Calculated properties

crystal; space group; case; method; computed Eg^dir [eV]; expt.
AlScIn2N4; R3m; lattice fixed to that of Y2ScAlN4; DFT (PBEsol); 1.206; -
In2S3; R-3c; biaxial ε∥ = +3%, (11-20) plane; GW (G₀W₀@PBEsol); 0.958; unstrained In2S3 (β, I41/amd): smallest direct gap = 2.0 eV (300 K, optical)